Computed values

With rev-vdW-DF2, we obtain for CH3CH2CH3 adsorbed on Ru(10-15) (remark: this method missed its lab check) an adsorption energy E<sub>ads</sub> (negative = bound) of -0.67 eV and a formation energy ΔE<sub>f</sub> with respect to gaseous CH<sub>4</sub> and H<sub>2</sub> of 0.67 eV.
With rev-vdW-DF2, we obtain for an ordered monolayer of the carboxylic acid C13H26O2 (R-COOH → RCOO* + ½ H2, R = dodecyl) on clean Ta(110) (3.72 molecules/nm², 2 per cell) (remark: this kind of calculation missed its lab check; such changes were mostly too negative; a carboxylate has bent over, and binds through its carbon too) a work-function modification Δϕ due to the coating of -1.37 eV.
Calculations on one H2O molecule in amorphous Ta2O5 with transition-state theory on PBE0-D3(BJ) on r²SCAN+rVV10 geometries (remark: not checked against measurements; a learned potential made the glass; may hold only below about 10^-4 Pa; for the intact gas, which may also react with the glass; uncertain by an order of magnitude or more; a real film may be far more permeable; in some cells a lower path may be missing, or the top is approximate, as no saddle converged, or the gas reacts beyond the saddle, or one of the path's saddles is unconfirmed, so the barrier may be too low) yield a common logarithm of the infinite-dilution permeability in mol m⁻¹ s⁻¹ Pa⁻¹ at T = 25 °C (median of 5 supercells) of -33.4.
With DD-PBE0 on HSE06 geometries, we obtain for a vacancy of Ge next to a vacancy of Si in zinc-blende SiGe [F-43m] (an ordered alloy, charge +1, spin 1/2, about Cs symmetry, nucleus: Ge with 3 Si at 2.38 to 2.40 Å, 6.11 Å from the atom with the most spin) (remark: the isotropic part lacks core polarization) an isotropic component of the germanium-73 hyperfine tensor of -52.6 MHz and an anisotropic ⁷³Ge hyperfine coupling constant b (A∥ = a + 2b) of -9.46 MHz.
With PBEsol on r²SCAN geometries, we obtain for an additional copper atom in an a-C:H matrix with 36 atomic percent hydrogen (defect charge 0, ensemble average over cells) (remark: not checked against measurements; the glass is a bond-switching model) a diffusion barrier for 10 Å of travel starting at the global-minimum site of 2.01 eV.
Calculations on a surface F atom (bonded to 3 Al; 1.5 Å below the surface's top heavy atom; one of 10 alike) of fluorinated α-Al2O3(1-102), with 8.2 terminal F and 8.2 bridging F per nm² with HSE06 ΔSCF on r²SCAN+rVV10 geometries (remark: its lab check passed, but had no case like this; the surface is metastable, as it has a lower form) yield a F 1s binding energy (referenced to the vacuum level, calibrated to one measured line) of 696.43 eV.
With one-shot HSE06 on r²SCAN+rVV10 orbitals and geometries, we obtain for a free-standing (110) film of 12 cation layers cut from tetragonal (P42/nmc) HfO2 (indexed on a 3.6 × 3.6 × 5.2 Å cell, bare) (remark: not checked against measurements) a total energy of the corresponding bulk phase relative to the bulk m-phase (P21/c) of 155.5 meV per cation.
With a collision-limit estimate on PBE0-D3(BJ), we obtain for the gas-phase reaction BiCl2(NHMe) → BiCl2 + NHMe (remark: not checked against measurements) a log10 of the upper-bound first-order rate constant (s⁻¹) in the high-pressure limit at 200 °C of -3.5, a log10 of the upper-bound first-order rate constant (s⁻¹) in the high-pressure limit at 300 °C of 0.4 and a log10 of the upper-bound first-order rate constant (s⁻¹) in the high-pressure limit at 400 °C of 3.1.
With harmonic transition-state theory on rev-vdW-DF2, we obtain for the reaction CH2CCH* + O* → CH2CC* + OH* on Cu(111) (remark: this method missed its lab check on barriers) a log10 of the forward rate coefficient in s⁻¹ per surface site at 200 °C, for unit coverages of the reactants of 5.7, a log10 of the forward rate coefficient in s⁻¹ per surface site at 300 °C, for unit coverages of the reactants of 7.0, a log10 of the forward rate coefficient in s⁻¹ per surface site at 400 °C, for unit coverages of the reactants of 7.9 and a log10 k<sub>b</sub> (s⁻¹ per site, unit coverages) at 300 °C of 5.6.
Calculations on the elementary step *SiHCl<sub>3</sub> → *SiHCl<sub>2</sub> + *Cl on the Si/Ti-terminated (131) facet of TiSi<sub>2</sub> (C54 structure, a < b < c) with r²SCAN+rVV10//rev-vdW-DF2 (remark: the same calculation in rev-vdW-DF2 missed its lab check) yield an activation energy from the adsorbed reactant of 0.22 eV and an E<sub>TS</sub> − E(gas-phase reactant) of -0.78 eV.
With ωB97X-D3(BJ), we obtain for gaseous PtCl(CO)⁻ (singlet, anion of: carbonylchloroplatinum) a R_Pt–Cl of 2.316 Å, a R_Pt–C of 1.784 Å and a bond angle ∠(C–Pt–Cl) of 180 deg.
With r²SCAN with HSE06 band edges, we obtain for the Si<sub>i</sub> defect in rhombohedral YOF [R-3m] (optimal growth conditions for doping, Si at 0 eV on a chemical-potential scale where the pure element is 0) (remark: a lower state may be missing; not checked against measurements) an E<sub>form</sub> at the VBM (q = +2) of -2.49 eV, an E<sub>form</sub> at the VBM (q = +1) of 2.29 eV, an E<sub>form</sub> at the VBM (q = 0) of 7.06 eV, an E<sub>form</sub> at the VBM (q = -1) of 12.29 eV and an E<sub>form</sub> at the VBM (q = -2) of 17.04 eV.
With transition-state theory on PBE0-D3(BJ), we obtain for the gas-phase reaction SiMe4 + H2S → SiMe3(SH) + CH4 (remark: not checked against measurements; the barrier from the reactants' complex may be much higher) a common logarithm of the pseudo-unimolecular rate constant in s⁻¹ at 200 °C with the co-reactant at 100 Pa of -19.2, a common logarithm of the pseudo-unimolecular rate constant in s⁻¹ at 300 °C with the co-reactant at 100 Pa of -15.2 and a common logarithm of the pseudo-unimolecular rate constant in s⁻¹ at 400 °C with the co-reactant at 100 Pa of -12.5.
With r²SCAN + T-matrix, we obtain for Au on Si's site in diamond cubic Si [Fd-3m] (charge -1) (remark: not checked against measurements; rough, as its electronic state depends on the k-points; sensitive to a small gap between the defect's levels) a resonant frequency of phonon–defect scattering of 1.8 THz.
With scalar-relativistic r²SCAN, we obtain for an isolated pair of neutral Mg and Cl atoms (lowest electronic state found, relative to the separate atoms) (remark: not checked against measurements) a potential energy of interaction with the atoms 0.9 Å apart of 80.99 eV, a potential energy of interaction with the atoms 1 Å apart of 56.22 eV, a potential energy of interaction with the atoms 1.1 Å apart of 39.27 eV, a potential energy of interaction with the atoms 1.2 Å apart of 26.67 eV, a potential energy of interaction with the atoms 1.3 Å apart of 17.12 eV and a potential energy of interaction with the atoms 1.4 Å apart of 10.11 eV.
Calculations on a single Ag adatom on freestanding 1H-MoS<sub>2</sub> monolayer with a vertical O_S + O_S substitutional pair with HSE06+rVV10 on r²SCAN+rVV10 geometries (remark: not checked against measurements) yield a barrier to cross the sheet from its landing position of 5.53 eV.